{"formula": "Ca2Au3Zn4Al", "sg": "P-4m2", "case": "neutral Zn vacancy (site 3 of 3), 30-atom cell", "xc": "GGA-PBEsol", "density of states within about 0.4 eV of the Fermi energy [states/eV per atom]": 0.420}
{"formula": "orthorhombic S3 Sc4 Sn1", "sg": "Cmmm", "xc": "r²SCAN", "density of states within about 0.4 eV of the Fermi energy [states/eV per atom]": 0.440}